Computed values

Q: What does r2SCAN+D3(BJ)-ATM give for BiNbC$_2$ (P6$_3$mc)?
A: The volume is 19.3 Å3/atom.

Q: What does DFT (PBE) give for γ-TiCu (P4/nmm) (-3% strain along [001], no Poisson relaxation)?
A: The average nearest-neighbor distance ⟨d$_{NN}$⟩ is 2.588 Å, the distance from titanium to the closest atom in its first coordination shell is 2.616 Å and the longest Ti bond length in the first coordination shell is 3.127 Å.

Task: estimate the MACE-MPA-0 (machine-learned potential) result for ordered Ba$_{0.5}$Ca$_{0.5}$NbO$_3$ (P4mm).
Answer: lowest optical-branch frequency at the BZ center (negative for an imaginary mode) 99.15 cm-1

Task: estimate the DFT (PBE) result for chalcopyrite MgGeP$_2$.
Answer: average electron effective mass 0.36 m₀